First-principles data

Within r²SCAN, TiTa2Nb5 [I4/mmm] is found to have an average volume of titanium atoms by Bader partitioning of 12.1 Å3, an average volume of tantalum atoms by Bader partitioning of 19.1 Å3 and an average volume of niobium atoms by Bader partitioning of 18.7 Å3.
LaCs3P2S8 [P2_1, no. 4] was studied in r2SCAN+rVV10, where its average volume of cesium atoms by Bader partitioning equals 37.2 Å3, its average volume of lanthanum atoms by Bader partitioning equals 21.0 Å3, its average volume of phosphorus atoms by Bader partitioning equals 9.9 Å3 and its average volume of sulfur atoms by Bader partitioning equals 31.7 Å3.
Al2MoTi5 [I4/mmm, no. 139] was studied in r²SCAN, where its average volume of titanium atoms by Bader partitioning equals 12.8 Å3, its average volume of molybdenum atoms by Bader partitioning equals 26.1 Å3 and its average volume of aluminum atoms by Bader partitioning equals 20.6 Å3.
AlGaPd2Sr2 [Ibam, no. 72] was studied in r²SCAN, where its average volume of strontium atoms by Bader partitioning equals 22.2 Å3, its average volume of palladium atoms by Bader partitioning equals 36.0 Å3, its average volume of gallium atoms by Bader partitioning equals 17.8 Å3 and its average volume of aluminum atoms by Bader partitioning equals 10.6 Å3.
potassium dimolybdate (K2Mo2O7) [P-1, no. 2] was studied in r²SCAN, where its average volume of potassium atoms by Bader partitioning equals 19.6 Å3, its average volume of molybdenum atoms by Bader partitioning equals 9.9 Å3 and its average volume of oxygen atoms by Bader partitioning equals 16.6 Å3.
C8H11NO3S2 [P-1] was studied in r2SCAN+rVV10, where its average volume of carbon atoms by Bader partitioning equals 8.8 Å3, its average volume of hydrogen atoms by Bader partitioning equals 6.2 Å3, its average volume of oxygen atoms by Bader partitioning equals 14.2 Å3, its average volume of nitrogen atoms by Bader partitioning equals 9.7 Å3 and its average volume of sulfur atoms by Bader partitioning equals 27.1 Å3.
Ta2IrGa3 [P63/mmc] was studied in r²SCAN, where its average volume of tantalum atoms by Bader partitioning equals 16.0 Å3, its average volume of iridium atoms by Bader partitioning equals 20.6 Å3 and its average volume of gallium atoms by Bader partitioning equals 12.8 Å3.
Within r²SCAN, SnUN [P4/nmm, no. 129] is found to have an average volume of uranium atoms by Bader partitioning of 19.6 Å3, an average volume of tin atoms by Bader partitioning of 29.5 Å3 and an average volume of nitrogen atoms by Bader partitioning of 12.5 Å3.